r2SCAN+rVV10 gives HfSe2/PtTe2 bilayer (remark: unreliable, as it has next to no gap) an interface binding energy of 14.5 meV/Å², a d_interlayer of 3.58 angstrom and an interface dipole potential step of 0.148 eV.
r2SCAN+rVV10 predicts that ScOBr on MgPSe3 has an interface binding energy of 10.1 meV/Å², a d_interlayer of 3.54 angstrom and an interface dipole potential step of -0.0341 eV.
r2SCAN+rVV10 gives PtTe2/WS2 bilayer an interface binding energy of 15.9 meV/Å², a d_interlayer of 3.60 angstrom and an interface dipole potential step of -0.0335 eV.
r2SCAN+rVV10 gives MgCl2/HfNCl bilayer an interface binding energy of 10.8 meV/Å², a d_interlayer of 3.36 angstrom and an interface dipole potential step of -0.00578 eV.
r2SCAN+rVV10 gives ZrSSe/ZrS2 bilayer an interface binding energy of 13.7 meV/Å², a d_interlayer of 3.35 angstrom and an interface dipole potential step of -0.0125 eV.
r2SCAN+rVV10 predicts that MoSTe/HfNBr bilayer has an interface binding energy of 15.6 meV/Å², a d_interlayer of 3.70 angstrom and an interface dipole potential step of 0.0785 eV.
r2SCAN+rVV10 gives MoSi2N4 on SnS an interface binding energy of 17.7 meV/Å², a d_interlayer of 3.44 angstrom and an interface dipole potential step of -0.211 eV.
r2SCAN+rVV10 predicts that SnS on ZrNI has an interface binding energy of 16.3 meV/Å², a d_interlayer of 3.59 angstrom and an interface dipole potential step of 0.122 eV.